Simulation summary

Ti2WSe6 (#162) was studied in HSE06, where its theoretical E_gap equals 0.00 eV. BeCd3Te3S (R3m) was studied in PBEsol, where its theoretical E_gap equals 1.06 eV. Within HSE06, BeCN2 (#122) ((001) biaxial strain, ε∥ = +1.5%, ε⊥ = 0) is found to have a theoretical E_gap of 5.93 eV. Within HSE06, Cs4AsI (#166) (50% unlike-species pairs, P2/m ordering) is found to have a theoretical E_gap of 0.37 eV. Within HSE06, FeRuTiGe (#216) is found to have a theoretical E_gap of 1.37 eV. Ca5Pb4Al (P4/mmm) (at 2 GPa) was studied in WC, where its theoretical E_gap equals 0.00 eV. Ga2Te3 (#169) was studied in r2SCAN0, where its theoretical E_gap equals 2.27 eV. Measurements on Ga2Te3 (sphalerite type, F-43m) find a band gap of 1.1 eV. PtSnVTe6 (#8) was studied in HSE06, where its theoretical E_gap equals 0.00 eV. Ni4PtCoW6 (#38) was studied in HSE06, where its theoretical E_gap equals 0.00 eV. Ga2Pt4CdMg (#65) was studied in vdW-DF2, where its theoretical E_gap equals 0.00 eV. Within PBEsol, Hg2SrBaSb2 (#164) is found to have a theoretical E_gap of 0.00 eV. C8H4Cr2S8P2 (#64) was studied in r2SCAN0, where its theoretical E_gap equals 2.83 eV. Within HSEsol, Au2InBi (P4/mmm) (-2.25% uniaxial strain along [100]) is found to have a theoretical E_gap of 0.00 eV. Within PBEsol+SOC, Ga4Ru5Mn (#123) is found to have a theoretical E_gap of 0.00 eV. Within vdW-DF3-opt2, Sn2Pb4Se5Te (#156) (at p = 8 GPa) is found to have a theoretical E_gap of 0.00 eV. Within HSE06, AgNi4Ca2P3 (#115) is found to have a theoretical E_gap of 0.00 eV. Al2GaScN4 (#12) was studied in HSE12s, where its theoretical E_gap equals 3.26 eV. Within r2SCAN, TaNa2CsSe3O (#8) is found to have a theoretical E_gap of 2.96 eV. Within HSE06@PBE, perovskite ZnKF3 ((110) plane strained biaxially by -1.2%) is found to have a theoretical E_gap of 6.31 eV. Zr6Co4Si3Ge3 (Amm2) was studied in HSE06, where its theoretical E_gap equals 0.00 eV. Au4Zr (#87) ((001) biaxial strain, ε∥ = +2%, ε⊥ = 0) was studied in HSEsol+SOC, where its theoretical E_gap equals 0.00 eV. Hg4ZnSe2Te3 (R3m) (+4.5% shear strain between [0001] and [1-100]) was studied in PBEsol, where its theoretical E_gap equals 0.00 eV. Co2AlSi (Fm-3m) (spins ferromagnetic) was studied in HSE06, where its theoretical E_gap equals 0.00 eV. Within TASK, W3S2Se2Te2 (P3m1) (at 1 GPa) is found to have a theoretical E_gap of 0.85 eV.